PF3 adsorbed on Mo(110) by rev-vdW-DF2 → adsorption-induced change in zero-point energy 0.03 eV, net Bader charge of the adsorbate -0.52 e, Δφ on adsorption at 1.12 nm² per adsorbate 0.30 eV, ω_max of the adsorbate (harmonic) 772 cm-1